Computed values

According to PBEsol+SOC, the (1 1 0) surface of tetragonal VPd$_2$Ag [P4/mmm] (3.9 Å film) has a calculated band gap of 0.0 eV.
At the HSE06 level, orthorhombic La$_3$Pd$_2$Ge$_2$ [Immm] shows a calculated band gap of 0.0 eV.